Simulation summary

| Crystal | System | Theory | Remark | Thermodynamic threshold (T = 0 K) [eV] |
|---|---|---|---|---|
| RuH2⁻ formation from gaseous RuH2(CO) by electron-induced dipolar dissociation with loss of CO⁺ | - | ωB97M-V//ωB97X-D3(BJ) | not checked against measurements | 15.35 |
| gas-phase dissociative electron capture by SiCl2(AsH3) producing the rearrangement ion [SiCl(AsH3)]⁻ and a free Cl atom | - | r2SCAN-D4//ωB97X-D3(BJ) | not checked against measurements | 1.02 |
| gas-phase dissociative electron attachment e⁻ + TaCl4(StBu) → TaCl4⁻ + StBu | - | ωB97M-V//ωB97X-D3(BJ) | not checked against measurements; a ground state's spin is unsure | 0.66 |
| electron-attachment-induced NH3 loss from gas-phase W(CO)3(NH3) giving W(CO)3⁻ | - | B2GP-PLYP-D3(BJ)//ωB97X-D3(BJ) | not checked against measurements | -0.16 |
| the gas-phase dissociative ionization e⁻ + MgI2 → MgI + I⁺ + 2 e⁻ | - | CCSD(T)//ωB97X-D3(BJ) | not checked against measurements | 13.61 |
| gas-phase dissociative electron attachment e⁻ + InMe2(NHMe) → InMe(NHMe)⁻ + CH3 | - | CCSD(T)//ωB97X-D3(BJ) | not checked against measurements | 1.15 |
| gas-phase ion-pair formation e⁻ + HfCl(OEt) → HfCl⁺ + OEt⁻ + e⁻ | - | ωB97M-V//ωB97X-D3(BJ) | not checked against measurements; the spin-orbit correction may lower a closed shell slightly too much; spin-contaminated | 10.75 |
| gas-phase dissociative ionization e⁻ + InH3(OMe2) → InH2(OMe2)⁺ + H + 2 e⁻ | - | r2SCAN-D4//ωB97X-D3(BJ) | not checked against measurements | 8.69 |
| the gas-phase dissociative electron attachment e⁻ + ZrF3(NH2) → ZrF3 + NH2⁻ | - | r2SCAN-D4//ωB97X-D3(BJ) | not checked against measurements | 3.66 |
| gas-phase dissociative ionization e⁻ + Ru(EtCp)Me → Ru(EtCp) + CH3⁺ + 2 e⁻ | - | PBE0-D3(BJ)//ωB97X-D3(BJ) | not checked against measurements | 12.93 |
| CO⁺ + IrI + 2e⁻ fragmentation channel of gas-phase IrI(CO) under electron impact | - | r2SCAN-D4//ωB97X-D3(BJ) | not checked against measurements; a ground state's spin is unsure | 16.66 |
| gas-phase dissociative ionization e⁻ + ZnCl(OEt) → Zn(OEt) + Cl⁺ + 2 e⁻ | - | B2GP-PLYP-D3(BJ)//ωB97X-D3(BJ) | not checked against measurements | 17.31 |
| dissociative electron capture by gaseous N2H to give NH⁻ and atomic nitrogen | parent molecule: diazenyl radical | CCSD(T)//ωB97X-D3(BJ) | not checked against measurements; the neutral has a lower form | 5.53 |
| reaction InCl2(OCH2CF3)(g) + e⁻ → InCl(OCH2CF3)(g) + Cl⁻(g) | - | B2GP-PLYP-D3(BJ)//ωB97X-D3(BJ) | not checked against measurements | 0.18 |
| gas-phase dissociative electron attachment e⁻ + InMe(OSiH3) → InMe⁻ + SiH3O | - | CCSD(T)//ωB97X-D3(BJ) | not checked against measurements | 2.64 |
| gas-phase dissociative ionization e⁻ + V(NMe2)3 → V(NMe2)2 + NMe2⁺ + 2 e⁻ | - | ωB97M-V//ωB97X-D3(BJ) | not checked against measurements; a ground state's spin is unsure; the ion is taken intact, though it has a lower isomer | 11.86 |
| gas-phase dissociative electron attachment e⁻ + ZnEt2(NH3) → ZnEt(NH3) + C2H5⁻ | - | PBE0-D3(BJ)//ωB97X-D3(BJ) | not checked against measurements | 3.13 |
| gas-phase dissociative ionization e⁻ + (CH2SiCl2)2 → C2H3Cl4Si2⁺ (SMILES Cl[Si]1(Cl)[CH][Si](Cl)(Cl)C1) (rearranged) + H + 2 e⁻ | parent molecule: 1,1,3,3-tetrachloro-1,3-disilacyclobutane | r2SCAN-D4//ωB97X-D3(BJ) | not checked against measurements | 12.59 |
| gas-phase dissociative electron attachment e⁻ + InMe(OSiH3) → In(OSiH3) + CH3⁻ | - | CCSD(T)//ωB97X-D3(BJ) | not checked against measurements | 0.43 |
| dissociative electron capture by gaseous ScI2 to give ScI⁻ and atomic iodine | - | B2GP-PLYP-D3(BJ)//ωB97X-D3(BJ) | not checked against measurements | 2.43 |
| gas-phase ion-pair formation e⁻ + AlCl2(hfac) → AlCl2⁺ + hfac⁻ + e⁻ | hfac: hexafluoroacetylacetonato | ωB97M-V//ωB97X-D3(BJ) | not checked against measurements | 9.68 |
| reaction CH2FBr(g) + e⁻ → CHFBr(g) + H⁻(g) | - | r2SCAN-D4//ωB97X-D3(BJ) | not checked against measurements | 3.30 |
| electron-impact cracking of OCH2CF3 gas to CF3⁺ + HCHO + 2e⁻ | parent molecule: 2,2,2-trifluoroethoxyl radical | ωB97M-V//ωB97X-D3(BJ) | not checked against measurements | 9.81 |
| gas-phase ion-pair formation e⁻ + Si(O)Me → SiO⁻ + CH3⁺ + e⁻ | - | PBE0-D3(BJ)//ωB97X-D3(BJ) | not checked against measurements | 10.88 |